Simulation summary

zinc blende indium phosphide, defect pair of Mg substituting for In and Si substituting for In (Mg_In–Si_In), q = 0 / r2SCAN meta-GGA (remark: such values missed their lab check, which had only other elements; one k-point can split like atoms by about 0.3 eV) / initial-state In 3d BE shift vs. pristine bulk (one atom, 4.6 Å from defect center) 0.16 eV / In 3d ΔBE (initial state, defective minus perfect crystal, 3-atom average at 5.4 Å from the defect center) 0.18 eV